Computed values

Formula & Space group & Functional & Result \\
\hline
monoclinic Fe$_{6}$O$_{7}$F$_{5}$ & Pm & r²SCAN+U & elastic constant (C11) 163 GPa; elastic constant (C12) 110 GPa; elastic constant (C13) 116 GPa; elastic constant (C22) 329 GPa; elastic constant (C23) 114 GPa; elastic constant (C33) 180 GPa \\
hexagonal Bi$_{2}$Cr$_{3}$O$_{8}$ & P6$_{3}$mc & r²SCAN+U & elastic constant (C11) 198 GPa; elastic constant (C12) 76.4 GPa; elastic constant (C13) 26.2 GPa; elastic constant (C33) 38.6 GPa; elastic constant (C44) 14.3 GPa \\
BaCaGeO4 & P21/m & r2SCAN & elastic constant (C44) 17.9 GPa; elastic constant (C55) 40.0 GPa; elastic constant (C66) 12.6 GPa; elastic constant (C15) -24.3 GPa; elastic constant (C25) -2.0 GPa; elastic constant (C35) -5.3 GPa \\
monoclinic Ta$_{2}$Se$_{3}$ & C2/m & r2SCAN & elastic constant (C44) 70.2 GPa; elastic constant (C55) 39.1 GPa; elastic constant (C66) 53.4 GPa; elastic constant (C15) -22.4 GPa; elastic constant (C25) -25.1 GPa; elastic constant (C35) -36.9 GPa \\
monoclinic SrMn$_{2}$F$_{6}$ & C2/m & r²SCAN+U & elastic constant (C44) 26.4 GPa; elastic constant (C55) 30.6 GPa; elastic constant (C66) 6.2 GPa; elastic constant (C15) 2.3 GPa; elastic constant (C25) 5.3 GPa; elastic constant (C35) -10.1 GPa \\
tetragonal ordered Ba$_{0.2}$Sr$_{0.8}$Te & I4/mmm & r²SCAN+rVV10 & elastic constant (C11) 63.0 GPa; elastic constant (C12) 33.2 GPa; elastic constant (C13) 10.2 GPa; elastic constant (C33) 86.4 GPa; elastic constant (C44) 15.0 GPa; elastic constant (C66) 38.0 GPa \\
monoclinic CuZn$_{2}$IrO$_{6}$ & P2$_{1}$/c & r2SCAN & elastic constant (C44) 56.2 GPa; elastic constant (C55) 75.4 GPa; elastic constant (C66) 87.9 GPa; elastic constant (C15) 17.7 GPa; elastic constant (C25) 9.8 GPa; elastic constant (C35) 2.3 GPa \\
trigonal TiNb$_{3}$Al$_{2}$C$_{2}$ & P3m1 & r2SCAN & elastic constant (C11) 330 GPa; elastic constant (C12) 100 GPa; elastic constant (C13) 105 GPa; elastic constant (C33) 308 GPa; elastic constant (C44) 139 GPa; elastic constant (C14) 4.5 GPa \\
rhombohedral PdCrO$_{2}$ & R$\bar{3}$m & r²SCAN+U & elastic constant (C11) 259 GPa; elastic constant (C12) 106 GPa; elastic constant (C13) 134 GPa; elastic constant (C33) 546 GPa; elastic constant (C44) 47.3 GPa; elastic constant (C14) -5.1 GPa \\
monoclinic Ca$_{2}$Rh$_{2}$Zn$_{3}$Ga & Cm & r2SCAN & elastic constant (C44) 50.5 GPa; elastic constant (C55) 22.8 GPa; elastic constant (C66) 27.5 GPa; elastic constant (C15) -2.8 GPa; elastic constant (C25) 2.6 GPa; elastic constant (C35) 6.5 GPa \\
tetragonal Rh$_{3}$Cu$_{4}$ & I4/mmm & r2SCAN & elastic constant (C11) 296 GPa; elastic constant (C12) 153 GPa; elastic constant (C13) 178 GPa; elastic constant (C33) 217 GPa; elastic constant (C44) 123 GPa; elastic constant (C66) 87.6 GPa \\
monoclinic Ba$_{3}$Ta$_{2}$S$_{8}$ & P2/m & r²SCAN+rVV10 & elastic constant (C46) 1.2 GPa \\